Computed values

V_O in a-In-Ga-O (In:Ga = 1:1); DFT-r2SCAN (remark: a learned potential made the glass; probably too shallow; leaves out levels buried in the valence band; some of its traps are shallow in r2SCAN, and may ionise in a larger cell); standard deviation among sites of the filled Kohn-Sham defect level, charge state 0: 0.34 eV
(110) surface of Pd; DFT-PBEsol; d-band center position of Pd in the first atomic layer, with E$_F$ as zero: -1.68 eV
reaction Ti(cyclo[CCHCHCHCHCH])(C6H6)* → Ti(C6H6)* + cyclo[CCHCHCHCHCH]* on Si-terminated C49-TiSi2(021) (axes a < c < b); harmonic transition-state theory on r²SCAN+rVV10//rev-vdW-DF2 (remark: the same calculation in rev-vdW-DF2 missed its lab check on barriers); log10(k$_1$/s⁻¹), forward step, T = 200 °C: 8.0; log10(k$_1$/s⁻¹), forward step, T = 300 °C: 9.0; log10(k$_1$/s⁻¹), forward step, T = 400 °C: 9.7; log10 of the reverse rate coefficient in s⁻¹ per surface site at 300 °C, for unit coverages of the reacting species: -1.7
bare (111) face of platinum, HfCl4 adsorbed on a full inhibitor layer of (dimethylamino)trimethylsilane (bound by SiMe3(NMe2) → SiC5H14N* + ½ H2; 1.8 per nm²), less one molecule per cell,, 1.67 nm² supercell; transition-state theory on optB88-vdW//r²SCAN+rVV10 (remark: not checked against measurements; with estimated vibrations); Arrhenius activation energy for molecular desorption (250 °C): 2.15 eV; 150 °C rate constant for desorption as the intact molecule, as log10(k/s⁻¹): -8.5; 250 °C rate constant for desorption as the intact molecule, as log10(k/s⁻¹): -3.5; 350 °C rate constant for desorption as the intact molecule, as log10(k/s⁻¹): -0.2
the gas-phase ion-pair formation e⁻ + AlBr3(PMe3) → AlBr3⁻ + PMe3⁺ + e⁻; ωB97M-V//ωB97X-D3(BJ) (remark: not checked against measurements); 0 K thermochemical threshold energy: 7.91 eV
alpha-Si3N4 (P31c), Nb on Si's site, on the 6c site with 4 N neighbours at a mean 1.74 Å, in the growth that favours it most, with chemical potentials relative to the elements of -1.63 eV for Nb and -1.6 eV for Si; r²SCAN with HSE06 band edges (remark: not checked against measurements); E$_{form}$ at the VBM (q = +1): -0.30 eV; E$_{form}$ at the VBM (q = 0): 2.79 eV; E$_{form}$ at the VBM (q = -1): 6.90 eV; E$_{form}$ at the VBM (q = -2): 12.53 eV; defect formation energy at mid-gap: 2.77 eV
the aqueous cleavage of the Ge-Si bond of Ge(SiH3)(OH)2-SiH3 (a cluster model of SiGe) by HF2⁻ with NH4⁺, 3 further explicit waters, etchant at 1 mol/L, its parts already together, associative path; LC-ωPBE-D3(BJ)/SMD//B3LYP-D4 (remark: this method missed its lab check); G$_{rel}$ of the product complex (25 °C, reference: infinitely separated reactants): -12.7 kJ mol⁻¹
*AlH$_2$Br → *AlHBr + *H on the Al/Sc-terminated Al$_3$Sc(111) facet; harmonic transition-state theory on rev-vdW-DF2 (remark: this method missed its lab check on barriers); log10(k$_1$/s⁻¹), forward step, T = 200 °C: 13.0; log10(k$_1$/s⁻¹), forward step, T = 300 °C: 13.1; log10(k$_1$/s⁻¹), forward step, T = 400 °C: 13.1; log10 of the reverse rate coefficient in s⁻¹ per surface site at 300 °C, for unit coverages of the reacting species: 9.1; common logarithm of the reaction probability per molecule striking the surface from the gas at 300 °C: 0.0